| compound | symmetry | method | result |
|---|---|---|---|
| LiFe2P2 | I4/mmm | PBE | density 4.70 g/cc; E_hull (compound itself excluded from the hull) 30 meV atom⁻¹; atomization energy per atom 4.30 eV atom⁻¹; density of states at the Fermi level 0.77 per eV per atom |
| Cs2KLuCl6 | Fm-3m | r2SCAN+rVV10 | magnetic moment 0.00 μB/atom |